formula	system	functional	remark	result
W(110), with half a layer of O in threefold hollows (2×1)	reaction H2 → H* + H*, 1.13 nm² cell, gas at 10 Pa	transition-state theory on rev-vdW-DF2//r2SCAN+rVV10	r2SCAN+rVV10 missed its lab check on barriers; assumes that the H is carried off; the saddle may be that of another motion; with estimated vibrations	log10 of the site-normalized net reaction rate in s⁻¹ at 150 °C, with competing channels neglected 2.6; log10 of the site-normalized net reaction rate in s⁻¹ at 250 °C, with competing channels neglected 2.8; log10 of the site-normalized net reaction rate in s⁻¹ at 350 °C, with competing channels neglected 3.0; log10 of the site-normalized net reaction rate in s⁻¹ at 450 °C, with competing channels neglected 3.2
methyl-terminated amorphous SiO2 with residual OH (2.8 Si-CH3 and 1.4 OH per nm²), a model of SiOCH	reaction [CO2]H* + RuO4 → [CO2]ORuO2(OH)* at a full inhibitor layer of HCOOH (bound by HCOOH + OH* → CHO2* + H2O; 1.4 per nm²), less one molecule per cell,, cell footprint 1.45 nm², gas pressure set to 10 Pa	transition-state theory on HSE06-D3(BJ)//r2SCAN+rVV10	not checked against measurements; one patch of a glass that a learned potential made; the slab may have a lower form; with estimated vibrations	log10 of the site-normalized net reaction rate in s⁻¹ at 150 °C, with competing channels neglected -2.5; log10 of the site-normalized net reaction rate in s⁻¹ at 250 °C, with competing channels neglected -2.0; log10 of the site-normalized net reaction rate in s⁻¹ at 350 °C, with competing channels neglected -1.5
clean Ru(0001) surface	reaction Hf(MeCp)2Me(OMe) → Hf(MeCp)2(OMe)* + Me* (Hf(MeCp)2Me(OMe) = methoxo(methyl)bis(methylcyclopentadienyl)hafnium) at a full inhibitor layer of butanethiol (bound by BuSH → C4H9S* + ½ H2; 5.7 per nm²), cell footprint 1.57 nm², gas pressure set to 10 Pa	transition-state theory on optB88-vdW//r2SCAN+rVV10	not checked against measurements; a surface atom is drawn up, over an unknown barrier; from a constrained structure, not a true saddle; the final products' energy is unknown; the inhibitors move aside, over an unknown barrier; with estimated vibrations	log10 of the site-normalized net reaction rate in s⁻¹ at 150 °C, with competing channels neglected -71.2; log10 of the site-normalized net reaction rate in s⁻¹ at 250 °C, with competing channels neglected -58.5; log10 of the site-normalized net reaction rate in s⁻¹ at 350 °C, with competing channels neglected -49.8
amorphous Si3N4, surface groups: 4.3 NH2/nm² + 4.3 NH/nm²	reaction RuO4 → RuO4* (in which the surface's Si-N bond parts) at a full inhibitor layer of butanoic acid (bound by nPrCOOH + NH2* → C4H7O2* + NH3; 4.3 per nm²), cell footprint 1.16 nm², gas pressure set to 10 Pa	transition-state theory on r2SCAN+rVV10	not checked against measurements; from a constrained structure, not a true saddle; its edge-sharing tetrahedra may be unusually reactive; its electronic state is in doubt; one patch of a glass that a learned potential made; the final products' energy is unknown; the slab has a lower form; with estimated vibrations	log10 of the site-normalized net reaction rate in s⁻¹ at 150 °C, with competing channels neglected -55.0; log10 of the site-normalized net reaction rate in s⁻¹ at 250 °C, with competing channels neglected -44.3; log10 of the site-normalized net reaction rate in s⁻¹ at 350 °C, with competing channels neglected -37.0
bare Mo(110)	reaction Hhfac → hfac* + H* (by O-H scission; Hhfac = hexafluoroacetylacetone (enol)), 1.12 nm² cell, gas at 10 Pa	transition-state theory on r2SCAN+rVV10	this method missed its lab check on sticking probabilities; a lower path may exist; with estimated vibrations	log10 of the site-normalized net reaction rate in s⁻¹ at 150 °C, with competing channels neglected 3.7; log10 of the site-normalized net reaction rate in s⁻¹ at 250 °C, with competing channels neglected 4.2; log10 of the site-normalized net reaction rate in s⁻¹ at 350 °C, with competing channels neglected 4.2; log10 of the site-normalized net reaction rate in s⁻¹ at 450 °C, with competing channels neglected 4.1
a-HfO2 (6.7 OH/nm²)	reaction O-[C5H13O2Si]* + Hf(OtBu)4 → O-Hf(OtBu)3* + [C5H13O2Si]OtBu* (Hf(OtBu)4 = tetrakis(tert-butoxo)hafnium) at a full inhibitor layer of trimethoxy(propyl)silane (bound by Si(nPr)(OMe)3 + H* → SiC5H13O2* + CH4O; 2.5 per nm²), less one molecule per cell,, cell footprint 1.19 nm², gas pressure set to 10 Pa	transition-state theory on HSE06-D3(BJ)//r2SCAN+rVV10	not checked against measurements; an unconfirmed saddle; crowded by its periodic images; one patch of a glass that a learned potential made; the product can fall back, so it assumes a further step that takes 1 s; with estimated vibrations	log10 of the site-normalized net reaction rate in s⁻¹ at 150 °C, with competing channels neglected -27.6; log10 of the site-normalized net reaction rate in s⁻¹ at 250 °C, with competing channels neglected -26.4; log10 of the site-normalized net reaction rate in s⁻¹ at 350 °C, with competing channels neglected -25.6
a-Ta2O5 (4.7 OH/nm²)	reaction Ru(EtCp)(NC4H4) → RuC11H13N(H)* (in which the surface's O-H bond parts, with what it took from the surface in brackets; Ru(EtCp)(NC4H4) = (ethylcyclopentadienyl)(pyrrolyl)ruthenium), cell footprint 1.27 nm², gas pressure set to 10 Pa	transition-state theory on rev-vdW-DF2//r2SCAN+rVV10	this method missed its lab check on sticking probabilities; no saddle was found; one patch of a glass that a learned potential made; the path is probably at a poor site; the product can fall back, so it assumes a further step that takes 1 s; the slab has a lower form	log10 of the site-normalized net reaction rate in s⁻¹ at 150 °C, with competing channels neglected -2.4; log10 of the site-normalized net reaction rate in s⁻¹ at 250 °C, with competing channels neglected -2.1; log10 of the site-normalized net reaction rate in s⁻¹ at 350 °C, with competing channels neglected -3.2; log10 of the site-normalized net reaction rate in s⁻¹ at 450 °C, with competing channels neglected -4.8
bare TiN(100)	reaction C4H9S* → C4H8 + SH* at a full inhibitor layer of butanethiol (bound by BuSH → C4H9S* + ½ H2; 5.6 per nm²), 1.78 nm² cell	transition-state theory on r2SCAN+rVV10	this method missed its lab check on layers' densities and losses; the loss may only thin the layer; with estimated vibrations	log10 of the site-normalized net reaction rate in s⁻¹ at 150 °C, with competing channels neglected -17.5; log10 of the site-normalized net reaction rate in s⁻¹ at 250 °C, with competing channels neglected -11.6; log10 of the site-normalized net reaction rate in s⁻¹ at 350 °C, with competing channels neglected -7.5; log10 of the site-normalized net reaction rate in s⁻¹ at 450 °C, with competing channels neglected -4.6
amorphous Al2O3 with 7.2 OH per nm²	reaction O-H* + MoF6 → O-MoF5* + HF at a full inhibitor layer of (dimethylamino)trimethylsilane (bound by SiMe3(NMe2) + H* → SiC3H9* + C2H7N; 2.7 per nm²), less one molecule per cell,, 1.11 nm² cell, gas at 10 Pa	transition-state theory on optB88-vdW//r2SCAN+rVV10	not checked against measurements; one patch of a glass that a learned potential made; the slab has a lower form; with estimated vibrations	log10 of the site-normalized net reaction rate in s⁻¹ at 250 °C, with competing channels neglected 2.2; log10 of the site-normalized net reaction rate in s⁻¹ at 400 °C, with competing channels neglected 1.5; log10 of the site-normalized net reaction rate in s⁻¹ at 550 °C, with competing channels neglected 1.1
Si0.5Ge0.5(100)-(2×1) with the dangling bond of each dimer atom saturated by one H	reaction Si-H* + SiH4 → Si-SiH3* + H2, cell footprint 1.22 nm², gas pressure set to 10 Pa	transition-state theory on HSE06-D3(BJ)//r2SCAN+rVV10	r2SCAN+rVV10 missed its lab check on sticking probabilities; one random arrangement of the alloy; other bonds change too; with estimated vibrations	log10 of the site-normalized net reaction rate in s⁻¹ at 150 °C, with competing channels neglected -21.1; log10 of the site-normalized net reaction rate in s⁻¹ at 250 °C, with competing channels neglected -16.6; log10 of the site-normalized net reaction rate in s⁻¹ at 350 °C, with competing channels neglected -13.5; log10 of the site-normalized net reaction rate in s⁻¹ at 450 °C, with competing channels neglected -11.2
hydroxylated m-ZrO2(-111) surface (4.5 bridging OH/nm²)	reaction O-H* + Ru(EtCp)2 → O-Ru(EtCp)* + EtCpH (Ru(EtCp)2 = bis(ethylcyclopentadienyl)ruthenium) at a full inhibitor layer of trimethoxy(propyl)silane (bound by Si(nPr)(OMe)3 + H* → SiC5H13O2* + CH4O; 2.3 per nm²), less one molecule per cell,, cell footprint 1.33 nm², gas pressure set to 10 Pa	transition-state theory on r2SCAN+rVV10	not checked against measurements; with estimated vibrations	log10 of the site-normalized net reaction rate in s⁻¹ at 150 °C, with competing channels neglected -23.5; log10 of the site-normalized net reaction rate in s⁻¹ at 250 °C, with competing channels neglected -19.3; log10 of the site-normalized net reaction rate in s⁻¹ at 350 °C, with competing channels neglected -16.5
Cu2O(100) with 5.6 bridging OH/nm² (model of native copper oxide)	reaction O-H* + Hf(NMe2)4 → O-Hf(NMe2)3* + HNMe2 (Hf(NMe2)4 = tetrakis(dimethylamido)hafnium) at a full inhibitor layer of bis(dimethylamino)dimethylsilane (bound by SiMe2(NMe2)2 + H* → SiC4H12N* + C2H7N; 1.4 per nm²), cell footprint 1.43 nm², gas pressure set to 10 Pa	transition-state theory on optB88-vdW//r2SCAN+rVV10	not checked against measurements; an unconfirmed saddle; with estimated vibrations	log10 of the site-normalized net reaction rate in s⁻¹ at 150 °C, with competing channels neglected -0.4; log10 of the site-normalized net reaction rate in s⁻¹ at 250 °C, with competing channels neglected -1.4; log10 of the site-normalized net reaction rate in s⁻¹ at 350 °C, with competing channels neglected -2.0